Calculated properties

Crystal	Space group	Case	Method	Remark	Result
Zn(C2H5) adsorbate on Ir(111)	-	-	rev-vdW-DF2	-	closest Zn(ads)–Ir(surf) contact 2.62 Å; zinc–carbon bond length in the adsorbate 1.97 Å; carbon–hydrogen bond length in the adsorbate 1.10 Å; r(C–C) within the adsorbate 1.53 Å
gas-phase reaction Zr(NMe2)3(O2CH) → Zr(NMe2)3 + O2CH	-	-	a collision-limit estimate on ωB97M-V//PBE0-D3(BJ)	not checked against measurements; the functionals disagree widely	upper-limit estimate of log10(k∞ / s⁻¹) at T = 200 °C -42.5; upper-limit estimate of log10(k∞ / s⁻¹) at T = 300 °C -31.8; upper-limit estimate of log10(k∞ / s⁻¹) at T = 400 °C -24.2
clean RuAl(110) surface	-	surface Ru atom (bonded to 6 Al and 4 Ru, and to Zn of the adsorbate; level with the adsorbate-free surface's top heavy atom; one of 2 alike) beside reacted ZnMe2 (split into CH3Zn (on Ru) and CH3 (on Al and Ru)), areal coverage of 1.00 per square nanometer	r2SCAN ΔSCF on r2SCAN+rVV10 geometries	its lab check passed, but had no case like this; its calibration, in a metal, may not carry over; other products may be lower	EB(Ru 3d5/2) (EF = 0, calibrated to one experimental line) 278.57 eV
gas-phase reaction Si(CH3)3(OH) → Si(CH2)(CH3)2 + H2O	-	-	r2SCAN-D4//PBE0-D3(BJ)	not checked against measurements	reaction enthalpy ΔrH at T = 298 K 316.6 kJ/mol
hafnium zirconate (HfZrO4)	Pc, #7	Vac_{O}–N_{O}, polar orthorhombic phase, Hf and Zr in alternate (001) planes, charge 0, spin 1/2, on the O site with 1 Hf and 2 Zr at a mean 2.11 Å and the O site with 2 Hf and 2 Zr at a mean 2.19 Å, about C1 symmetry, nucleus: O with 2 Hf at 2.04 to 2.13 Å and 1 Zr at 2.16 Å, 3.19 Å from the atom with the most spin	DFT-HSE06	-	¹⁷O Fermi contact term -12.6 MHz; b(¹⁷O) in A∥ = a + 2b -3.88 MHz; quadrupolar coupling constant χ of oxygen-17 1.39 MHz; EFG asymmetry parameter η 0.73; spin-up minus spin-down electron count in the atom's Voronoi cell 0.048 electrons; PAW-sphere s spin population of the atom 0.002 electrons
bimolecular surface step on Al/Ni-terminated NiAl(110) that takes Ni(tmeda)Cl2* + AlCl2* to Ni(tmeda)Cl* + AlCl3*	-	tmeda: tetramethylethylenediamine	rev-vdW-DF2	this method puts whole depositions too far uphill	reaction energy at infinite separation of the adsorbed species -1.22 eV
a-InGaZnO (In:Ga:Zn = 2:3:1)	-	O atom (of those within 4 Å) whose 1s level changes most at an O vacancy (charge +2)	LAK ΔSCF on r2SCAN geometries	not checked against measurements; a learned potential made the glass; without the cell's charged background, about 0.2 eV higher per unit of positive charge; some sites include a lasting rearrangement of the glass	mean shift in O 1s core-electron binding energy (ΔCEBE) across 7 sites, measured from the oxygen average in the defect-free film 0.21 eV; O 1s BE shift vs. the defect-free film's O mean (lowest of 7 sites) -0.39 eV; O 1s core-level binding energy shift relative to the O average in the defect-free film (maximum over 7 sites) 0.81 eV
amorphous SiO2 surface with 4.1 OH groups per nm²	-	band of the O-H stretch of hydrogen-bonded OH bonded to Si (the lower in wavenumber of 2 such; one mode per cell), simulation cell of 1.5 nm²	r2SCAN+rVV10	such values missed their lab check in r2SCAN+rVV10; one small patch, and a learned potential made the glass	harmonic wavenumber 3443 1/cm; ω_harm (D in place of H) 2510 1/cm
a-InGaZnO (In:Ga:Zn = 2:1:1)	-	O atom (of a hydroxyl; neighbours Zn at 2.04 Å (which has 4 O), Zn at 2.18 Å (4 O), In at 2.18 Å (6 O); H at 0.989 Å; 0.99 Å from the defect) at interstitial H (charge -1; as a hydroxyl; nearest metals In at 2.5 Å, Zn at 2.5 Å, In at 2.6 Å, In at 2.6 Å and Zn at 2.7 Å)	LAK ΔSCF on r2SCAN geometries	a learned potential made the glass; metals trap two of the electrons, and in HSE06 such forms are almost never as stable as charge +1; without the cell's charged background, about 0.2 eV higher per unit of positive charge	core-electron binding energy shift ΔCEBE of O 1s from the O mean in the defect-free film 1.56 eV
Pt_Al in Al(111) (site depth 4.7 Å)	-	-	rev-vdW-DF2	this method missed its lab check on pure metals; run without spin, though it may be magnetic	reaction energy ΔE for host + Pt(s) → Pt-substituted host + Al(s) -1.82 eV
gaseous Ti(iPr)4	-	-	PBE0-D3(BJ)	-	d(Ti-C), centre to ligand 2.083 Å; q_IAO of the central Ti 1.36 e; atoms-in-molecules (AIM) charge of the central Ti atom 1.88 e
cubic diamond (carbon)	-	point defect B_{i}	DD-RSH-CAM	a lower state may be missing; the guest may have taken a host atom's site; this method missed its lab check on levels	emission bandwidth at room temperature for electron capture by a center of charge 0 0.45 eV
wurtzite-phase AlN(0001) layer between two tungsten (110) contacts held at the same potential	-	8 cation planes thick, bcc W strained to fit the film, abrupt single-domain model, polarized from bottom to top, with one N moved from the film's outermost layer into the electrode at the bottom interface, one per 42 Å², neutral cell, planes counted from the interface that the polarization points away from	r2SCAN+rVV10	not checked against measurements	out-of-plane polar cation–anion displacement in cation layer 8 0.64 Å
freestanding (111)-oriented monoclinic ZrO2 (P21/c) thin film with a thickness of 3 cation layers	-	H2O coverage of 4 per 49 Å² on each side	LDA on r2SCAN+rVV10 geometries	the same calculation in r2SCAN+rVV10 missed its lab check	surface energy γ (mean of both faces, relative to the crystal and free H2O at 0 K) -0.52 J m⁻²; average adsorption energy E_ads per H2O molecule, referenced to the clean slab (negative if favourable) -1.556 eV
gas-phase reaction MgCpI → MgCp + I	-	-	ωB97M(2)//PBE0-D3(BJ)	not checked against measurements	bond dissociation energy at 298 K (as an enthalpy) 335.8 kJ/mol
HfSiO4	I41/amd	Ge on Hf's site, charge -2	DFT-r2SCAN	such values missed their lab check, which had only other elements	initial-state contribution to the Hf 4f XPS binding-energy shift from the pristine crystal, averaged over 4 atoms 3.6 Å from the defect centre -0.74 eV